- cubic perovskite BZO: r2SCAN (on a learned potential's structures, which DFT didn't relax again where its forces were small, with any size correction from that potential's own relaxations) migration energy E_m of Cu_i along the easiest route 1.25 eV
- CuInOS (C2/m), neutral copper vacancy (VCu): r2SCAN meta-GGA change in total supercell magnetisation on introducing a vacancy 0.00 Bohr magnetons
- zirconium aluminum carbide Zr5Al2C3 (R-3m): r2SCAN meta-GGA net magnetic moment μ 0.00 μ_B/atom
- Mg-Ag-In compound MgAg4In (C2/m), (001)-oriented surface: RPBE DFT (RPBE) adsorption energy for H* 0.21 eV